DFT results

| Crystal | Symmetry | System | Method | Remark | Ionisation energy [eV] |
|---|---|---|---|---|---|
| ordered W0.5Mo0.5Te2 | - | 2D form | DFT-r2SCAN | - | 4.95 |
| scandium oxide | R-3c, rhombohedral | (0001)-oriented surface, thickness t = 4.7 Å | revPBE | - | 3.62 |
| ordered Sn0.5Ge0.5O2 | Pmn21, orthorhombic | (100)-oriented surface, thickness t = 9.3 Å | DFT-PBE | - | 6.67 |
| SnZnSe2 | R3m, rhombohedral | 2D form, 2 layers thick | HSE03 | doubtful | 6.70 |
| AgInI4 | P2/m | sheet, 2 layers | PBE+D3 | - | 5.56 |
| YScO3 | R3c | (11-20) surface, 8.3 Å film | DFT (LDA) | - | 6.28 |
| MoSeTe | R3m | sheet, 2 layers | DFT-PBEsol | doubtful | 5.41 |
| TiSnSe | P3m1, trigonal | (11-20)-oriented surface, thickness t = 6.7 Å | DFT-r2SCAN | - | 4.41 |